## CaSr3S4 (P4/mmm)
DFT-LDA results
bulk modulus: 60 GPa

## Cd2Zn3STe4 (R3m)
PET-MAD-S 1.6 (machine-learned potential) results
bulk modulus: 45 GPa

## YCuSnS3 (Ama2)
SevenNet-l3i5 (machine-learned potential) results
bulk modulus: 40 GPa

## Li2SiTeO6 (R3)
GGA-PBEsol results
bulk modulus: 92 GPa

## Sr2NiAuN (P4/mmm)
PET-OMat-S (machine-learned potential) results
bulk modulus: 65 GPa

## NaAgS (F-43m)
PET-OMAD-S (machine-learned potential) results
bulk modulus: 43 GPa

## Hf2CN4 (P-3m1)
GGA-PBEsol results
bulk modulus: 177 GPa

## Mg4SnZnO6 (C2/m)
GGA-PBEsol results
bulk modulus: 135 GPa

## ScZr3O (Pm-3m)
r2SCAN meta-GGA results
bulk modulus: 120 GPa

## TaHfMo4 (P-3m1)
GGA-PBEsol results
bulk modulus: 226 GPa

## Sr3CaNi4C4 (I-42m)
PET-OMat-S (machine-learned potential) results
bulk modulus: 86 GPa

## LiBiSSe (R3m)
GGA-PBEsol results
bulk modulus: 44 GPa